{"formula": "Ca2RhSi3", "sg": "Fmmm, orthorhombic", "xc": "r2SCAN", "L* (CIELAB colour)": 72, "a* value": 2, "CIE b*": 7, "C*ab": 8}
{"formula": "ScIrCuIn", "sg": "F-43m, cubic", "xc": "r2SCAN", "L* (CIELAB colour)": 71, "a* value": 6, "CIE b*": -3, "C*ab": 7}
{"formula": "Zr3PtO", "sg": "Cmcm, orthorhombic", "xc": "r2SCAN", "L* (CIELAB colour)": 80, "a* value": -2, "CIE b*": 3, "C*ab": 3}
{"formula": "Mg3Ag4Zn", "sg": "I4/mmm, tetragonal", "xc": "r2SCAN", "L* (CIELAB colour)": 82, "a* value": 1, "CIE b*": -12, "C*ab": 12}
{"formula": "Nb6CP2", "sg": "P21/c, monoclinic", "xc": "r2SCAN", "L* (CIELAB colour)": 79, "a* value": 1, "CIE b*": 1, "C*ab": 1}
{"formula": "AgSb2TeS3", "sg": "R-3m", "xc": "r2SCAN+rVV10", "L* (CIELAB colour)": 71, "a* value": -1, "CIE b*": -2, "C*ab": 3}
{"formula": "Hf2V3Cr", "sg": "R-3m, rhombohedral", "xc": "r2SCAN", "L* (CIELAB colour)": 83, "a* value": 0.00, "CIE b*": 5, "C*ab": 5}
{"formula": "CaY3Ag2", "sg": "Pmc21, orthorhombic", "xc": "r2SCAN", "L* (CIELAB colour)": 76, "a* value": 1, "CIE b*": 5, "C*ab": 5}
{"formula": "Y3Ni2Si4", "sg": "C2/m, monoclinic", "xc": "r2SCAN", "L* (CIELAB colour)": 69, "a* value": 7, "CIE b*": 5, "C*ab": 9}
{"formula": "CaIn6", "sg": "P4/nbm, tetragonal", "xc": "r2SCAN", "L* (CIELAB colour)": 88, "a* value": -1, "CIE b*": -1, "C*ab": 1}
{"formula": "La2IrSn8", "sg": "P4/mmm", "xc": "r2SCAN", "L* (CIELAB colour)": 84, "a* value": 0.00, "CIE b*": 1, "C*ab": 1}
{"formula": "Ba2In4GaAl3", "sg": "P-4m2, tetragonal", "xc": "r2SCAN", "L* (CIELAB colour)": 82, "a* value": 0.00, "CIE b*": -4, "C*ab": 4}
{"formula": "ZnZrTe2", "sg": "Amm2", "xc": "r2SCAN", "L* (CIELAB colour)": 70, "a* value": 2, "CIE b*": -1, "C*ab": 2}
{"formula": "K2Mg5Pb3", "sg": "I4/mmm, tetragonal", "xc": "r2SCAN", "L* (CIELAB colour)": 79, "a* value": 0.00, "CIE b*": -2, "C*ab": 2}
{"formula": "Mo12P7", "sg": "P-6, hexagonal", "xc": "r2SCAN", "L* (CIELAB colour)": 81, "a* value": 0.00, "CIE b*": 2, "C*ab": 2}
{"formula": "La2CuGa", "sg": "Pmmn", "xc": "r2SCAN", "L* (CIELAB colour)": 81, "a* value": 3, "CIE b*": 3, "C*ab": 4}
{"formula": "CaMg14Zr", "sg": "P4/mmm, tetragonal", "xc": "r2SCAN", "L* (CIELAB colour)": 89, "a* value": 2, "CIE b*": -2, "C*ab": 2}
{"formula": "Co2RuAl3", "sg": "P4/mmm", "xc": "r2SCAN", "L* (CIELAB colour)": 75, "a* value": 1, "CIE b*": 8, "C*ab": 9}
{"formula": "Ba2Zn4Sn3Bi", "sg": "P-4m2, tetragonal", "xc": "r2SCAN", "L* (CIELAB colour)": 80, "a* value": -2, "CIE b*": -1, "C*ab": 2}
{"formula": "SrCu3Au2", "sg": "P6/mmm, hexagonal", "xc": "r2SCAN", "L* (CIELAB colour)": 81, "a* value": 0.00, "CIE b*": 7, "C*ab": 7}
{"formula": "Ag7Al", "sg": "P4/mmm, tetragonal", "xc": "r2SCAN", "L* (CIELAB colour)": 96, "a* value": -5, "CIE b*": 19, "C*ab": 19}
{"formula": "LaRu2SiC", "sg": "Cmcm, orthorhombic", "xc": "r2SCAN", "L* (CIELAB colour)": 75, "a* value": 3, "CIE b*": 0.00, "C*ab": 3}
{"formula": "Ba3Sn4Ge2", "sg": "C2/m, monoclinic", "xc": "r2SCAN", "L* (CIELAB colour)": 75, "a* value": 0.00, "CIE b*": -2, "C*ab": 2}
{"formula": "Y5MgSe6", "sg": "C2/m, monoclinic", "xc": "r2SCAN", "L* (CIELAB colour)": 76, "a* value": 4, "CIE b*": 56, "C*ab": 57}